Simulation summary

- TlUF6 [R-3]: HSE computed VBM–CBM gap 4.34 eV
- IrKTe<sub>2</sub> [P-3m1]: r²SCAN atomic volume 28.2 A^3/atom
- AlRe<sub>4</sub>W [F-43m]: MACE-MPA-0 (machine-learned potential) ΔH<sub>f</sub> 0.25 eV per atom
- NiIr<sub>5</sub> [Amm2]: r²SCAN electronic DOS in a window of about ±0.2 eV centered on the Fermi energy 1.312 states/eV per atom
- SeS [P1], pressure: 3 GPa: HSE06+D3 computed VBM–CBM gap 2.00 eV
- Ag<sub>2</sub>LaGeSb [P4/nmm]: PBEsol+SOC electronic DOS in a window of about ±0.2 eV centered on the Fermi energy 0.179 states/eV per atom
- Ga<sub>3</sub>Al<sub>3</sub>N<sub>5</sub>As [P3m1]: GGA-PBEsol atomic volume 12.8 A^3/atom
- MnBa<sub>2</sub>P<sub>2</sub>O<sub>8</sub> [C2/m]: GGA-PBEsol (remark: doubtful) hole effective mass (harmonic mean over directions) 1.861 mₑ